hexagonal GaN in P6_3mc, Mn replacing Ga at a mixed edge–screw threading dislocation with an a+c Burgers vector, slip vector 1/3⟨11-23⟩, slip plane (1-100), line sense [0001], minimum-energy core found, single defect in a cell 10.4 Å long along the line; r2SCAN; shortest interatomic distance from Mn in the bulk crystal (charge state 0) 1.92 Å; q_Löwdin(Mn), bulk, defect charge 0 1.42 e; Hirshfeld moment on the Mn atom in the bulk crystal (q = 0) 3.55 μB; V_rel in bulk (charge state 0) 1.3 Å3